First-principles data

Formula	System	Theory	Remark	Share of sites whose stable charge is 0 [%]	Share of sites whose stable charge is +2 [%]
V_O in a-In-W-O (In:W = 5:1)	electron chemical potential at the CBM, 23 sampled sites that can bind excess electrons	HISS	a learned potential made the glass; not checked against measurements; single trapped electrons weren't searched, and may be lower in hybrids	65	35